DFT results

1. [Bi(C2H7O7P2)(H2O)7]²⁺ = [Bi(C2H6O7P2)(H2O)6]⁺ + H2O + H⁺ (aqueous), ligand, in any protonation state: 1-hydroxyethane-1,1-diphosphonate: r2SCAN-D4/SMD//B3LYP-D4 with no outer waters and a literature proton hydration energy (remark: the same calculation in ωB97M-V/SMD missed its lab check; the method's mean absolute error on like measurements is 4.0 log units) pKa value at 25 °C -3.5
2. [Hg(HSO4)(H2O)5]⁺(aq) = [Hg(SO4)(H2O)5](aq) + H⁺(aq), ligand, in any protonation state: sulfate: PBE0-D3(BJ)/SMD//B3LYP-D4 with no outer waters and a literature proton hydration energy (remark: the same calculation in ωB97M-V/SMD missed its lab check; the method's mean absolute error on like measurements is 4.1 log units) pKa value at 25 °C -0.8
3. [Mn(C2H8N2)(H2O)4]²⁺ = [Mn(C2H8N2)(OH)(H2O)2]⁺ + H2O + H⁺ (aqueous), ligand, in any protonation state: ethylenediamine: PBE0-D3(BJ)/SMD//B3LYP-D4 with no outer waters and a literature proton hydration energy (remark: the same calculation in ωB97M-V/SMD missed its lab check; the method's mean absolute error on like measurements is 4.1 log units) pKa value at 25 °C 12.2
4. the aqueous equilibrium [Sn(NH3)(H2O)4]²⁺ ⇌ [Sn(NH3)(OH)(H2O)2]⁺ + H2O + H⁺: ωB97M-V/SMD//B3LYP-D4 with 12 explicit outer waters (remark: this method missed its lab check; the method's mean absolute error on like measurements is 1.6 log units) pKa value at 25 °C 1.8, standard Gibbs free energy of reaction at 25 °C 10.1 kJ mol⁻¹